{"compound": "MgZnPb2Br8", "space_group": "C2/m", "system": "uniaxially strained by -3% along [010]", "method": "r2SCAN+D3(BJ)", "E_strained − E_unstrained [meV/atom]": 3.461, "σ_uniaxial (tensile > 0) [GPa]": -1.246}
{"compound": "MoSi2-type Au2Al", "system": "+0.5% (001) biaxial strain", "method": "MACE-MPA-0 (machine-learned potential)", "E_strained − E_unstrained [meV/atom]": 0.209, "avg. in-plane stress (+ = tension) [GPa]": 0.407}
{"compound": "Hf2GaN", "space_group": "P63/mmc", "system": "uniaxially strained by +1.5% along [1-100]", "method": "HSE06", "E_strained − E_unstrained [meV/atom]": 2.765, "σ_uniaxial (tensile > 0) [GPa]": 3.842}
{"compound": "calcium hexafluorotitanate", "space_group": "Fm-3m", "system": "uniaxially strained by -1% along [110]", "method": "LDA", "E_strained − E_unstrained [meV/atom]": 0.206, "σ_uniaxial (tensile > 0) [GPa]": -0.290}
{"compound": "TaNb3Mo4", "space_group": "Pmmm", "system": "uniaxial ε_[010] = +1.6%, ε_⊥ = 0", "method": "PET-OMat-S (machine-learned potential)", "E_strained − E_unstrained [meV/atom]": 3.656, "σ_uniaxial (tensile > 0) [GPa]": 4.273}
{"compound": "rock-salt gallium telluride", "system": "uniaxial ε_[111] = -3%, ε_⊥ = 0", "method": "PET-OMat-S (machine-learned potential)", "E_strained − E_unstrained [meV/atom]": 4.969, "σ_uniaxial (tensile > 0) [GPa]": -2.104}
{"compound": "tungsten triselenide", "space_group": "Pm-3m", "system": "+1.6% (001) biaxial strain", "method": "PBEsol", "remark": "doubtful", "E_strained − E_unstrained [meV/atom]": 7.026}
{"compound": "ZnIn4N4S", "space_group": "R3m", "system": "+1% (0001) biaxial strain", "method": "r2SCAN", "E_strained − E_unstrained [meV/atom]": 2.564, "avg. in-plane stress (+ = tension) [GPa]": 2.494}
{"compound": "B2AsSb", "space_group": "R3m", "system": "+3% uniaxial strain along [1-100], other dimensions held", "method": "LDA", "E_strained − E_unstrained [meV/atom]": 10.87, "σ_uniaxial (tensile > 0) [GPa]": 7.641}
{"compound": "W4Se5Te3", "space_group": "P3m1", "system": "+3% uniaxial strain along [1-100]", "method": "r2SCAN+rVV10", "E_strained − E_unstrained [meV/atom]": 10.05, "σ_uniaxial (tensile > 0) [GPa]": 4.684}
{"compound": "In2GaAlAs3P", "space_group": "Cm", "system": "-1% (001) biaxial strain", "method": "r2SCAN+SOC", "E_strained − E_unstrained [meV/atom]": 1.908, "avg. in-plane stress (+ = tension) [GPa]": -1.244}
{"compound": "InGaS2", "space_group": "R3m", "system": "uniaxial ε_[0001] = +1%, ε_⊥ = 0", "method": "r2SCAN+D3(BJ)", "E_strained − E_unstrained [meV/atom]": 0.237, "σ_uniaxial (tensile > 0) [GPa]": 0.310}
{"compound": "Mg4SSe3", "space_group": "Pm-3m", "system": "uniaxially strained by +1.6% along [110]", "method": "optPBE-vdW", "E_strained − E_unstrained [meV/atom]": 1.685, "σ_uniaxial (tensile > 0) [GPa]": 1.689}
{"compound": "CsKPdGe2", "space_group": "P-6m2", "system": "-1% (10-10) biaxial strain", "method": "PBEsol", "E_strained − E_unstrained [meV/atom]": 2.253, "avg. in-plane stress (+ = tension) [GPa]": -0.897}
{"compound": "rocksaline MgMoN2", "system": "sheared by +6.75% between the [0001] and [11-20] axes", "method": "r2SCAN", "E_strained − E_unstrained [meV/atom]": 24.81, "shear stress component [GPa]": 12.13}
{"compound": "Ba2MnZn2As2O2", "space_group": "I4/mmm", "system": "-1% (001) biaxial strain", "method": "PET-OMat-S (machine-learned potential)", "E_strained − E_unstrained [meV/atom]": 1.708, "avg. in-plane stress (+ = tension) [GPa]": -1.361}